Q: What does PBEsol with a finer k-mesh on r²SCAN+rVV10 geometries give for an MFM capacitor at V = 0 (film: Pca21 Hf0.5Zr0.5O2 (111), both electrodes: Ru (0001)) (6 cation planes thick, ordered alloy, hcp Ru strained to fit the film, abrupt single-domain model, polarization counted from cubic fluorite, polarized from bottom to top, with one added H atom just above cation plane 1 from the bottom (by its place in the cubic fluorite), one per 45 Å², neutral cell) (remark: not checked against measurements)?
A: The formation energy of the added H (relative to H2 at 0 K, uncorrected) is 0.41 eV.